Simulation summary

2H-NbSe2 (P63/mmc), +1% uniaxial strain along [11-20]; HISS; density of states within about 0.2 eV of the Fermi level: 0.756 states/eV per atom
AlB₂ (P6/mmm, hexagonal), [112̄0] axis strained uniaxially by +3%; optB86b-vdW; density of states within about 0.2 eV of the Fermi level: 0.125 states/eV per atom; energy relative to the unstrained cell: 12.28 meV/atom; uniaxial stress, positive in tension: 15.26 GPa
MoAu₅ (P6̄2m, hexagonal), (0001) in-plane biaxial strain of +1%; DFT-HSE06 (remark: doubtful: the run may have ended in a false, metastable or unconverged electronic or spin state); density of states within about 0.2 eV of the Fermi level: 0.415 states/eV per atom; spin polarisation near the Fermi level: 14.16 %; largest spin moment on one atom: 1.405 μB; energy relative to the unstrained cell: 3.185 meV/atom; mean in-plane stress, positive in tension: 2.251 GPa
Ti4CoCu (P4/mmm), +0.5% biaxial strain in the (110) plane; DFT-PBEsol; net moment: 0.0 μB per atom
NaZnCoH6 (P312); TASK (remark: doubtful); hole mass (harmonic mean over directions): 4.405 m_e
Rh3Zn2Bi (P-3m1); DFT-PBEsol (remark: without LO-TO splitting); top optical phonon: 203 cm⁻¹
Ge₈SiC₇ (P3m1, trigonal), (0001) in-plane biaxial strain of +1.6%; rVV10; density of states within about 0.4 eV of the Fermi level: 0.239 states/eV per atom
VNiSi (Pnma), -2.4% uniaxial strain along [001]; MACE-MPA-0 (machine-learned potential); energy relative to the unstrained cell: 4.343 meV/atom; uniaxial stress, positive in tension: -4.921 GPa
AgCd2GaTe4 (I-42m); DFT-PBEsol; energy of formation: -0.3 eV per atom
Sc2LiAgS4 (Ima2); DFT-r2SCAN; mean electron mass: 0.71 electron masses
Li₁₀Zn₄O₉ (P4₂/nmc, tetragonal); DFT-PBEsol; hole mass (harmonic mean over directions): 1.891 m_e
TiV2Cr (Immm); SG4; volume: 13 Å³ per atom